First-principles data

Hf2TaSe3Te3 in Cm was studied in HSE06+D3(BJ), where its density of states within about 0.4 eV of the Fermi level equals 0.306 states/eV per atom.

Within r2SCAN, a H dopant on an O site (H_O) (site 1 of 9) in breyite (CaSiO3) in P-1 (sublattice concentration 1/36) (remark: doubtful) is found to have a net spin moment of the cell of 0.273 μB and a largest spin moment on one atom of 0.034 μB.

Within PBEsol, SrMgAgZn in R3m is found to have a lowest optical phonon at the zone centre (negative if imaginary) of 78.36 cm⁻¹.

Within HISS+SOC, BaTa2O6(010) in C2/m (film thickness 7.8 Å) is found to have an ionization potential of 7.85 eV.